Computed values

compound, space group, case, theory, result
MgTi4O8 (magnesium titanium oxide), F-43m, -, r2SCAN, density of states within about 0.4 eV of the Fermi level 0.357 states/eV per atom
intermetallic Hf2Ni4ZnAl, P-3m1, "tin-on-aluminum substitution (Sn_Al), 1 of 4 replaced", r2SCAN, density of states within about 0.4 eV of the Fermi level 0.561 states/eV per atom
Ti2RhSi2 (titanium rhodium silicide), P4/mbm, "arsenic-on-silicon substitution (As_Si), 1 of 12 replaced", PBEsol, density of states within about 0.4 eV of the Fermi level 0.568 states/eV per atom
Ba3RuFe2O9 (barium ruthenium iron oxide), P-3m1, -, r²SCAN+rVV10, density of states within about 0.4 eV of the Fermi level 0.194 states/eV per atom; spin polarisation near the Fermi level 34.60 %; largest spin moment on one atom 3.662 μB
Ti4Co3, R-3, -, r2SCAN, density of states within about 0.4 eV of the Fermi level 0.793 states/eV per atom; spin polarisation near the Fermi level 36.71 %; largest spin moment on one atom 1.330 μB
In4HgTe3, P2/c, -, LDA, density of states within about 0.4 eV of the Fermi level 0.385 states/eV per atom
intermetallic Pt5Cu4, P1, -, HSE03, density of states within about 0.4 eV of the Fermi level 0.580 states/eV per atom
intermetallic Ca2PtAl3, P6_3/mmc, "neutral boron in an interstitial position (B_i), simulation box of 36 atoms", SOGGA, density of states within about 0.4 eV of the Fermi level 0.355 states/eV per atom
YRh4Si2, P42/mnm, "neutral Si vacancy, 28-atom cell", PBEsol, density of states within about 0.4 eV of the Fermi level 0.740 states/eV per atom
intermetallic SrCaPtAl, R3m, "gold-on-platinum substitution (Au_Pt), with 14.3% gold", r²SCAN+SOC, density of states within about 0.4 eV of the Fermi level 0.730 states/eV per atom
C1 Ge1 Si1 Sn1, Cm, "gallium-on-silicon substitution (Ga_Si) (site 3 of 3), with 16.7% gallium", PBEsol, density of states within about 0.4 eV of the Fermi level 0.137 states/eV per atom
Al4 As2 N1 P1, Pmm2, "sulfur-on-nitrogen substitution (S_N), 1 of 4 replaced", PBEsol, density of states within about 0.4 eV of the Fermi level 0.090 states/eV per atom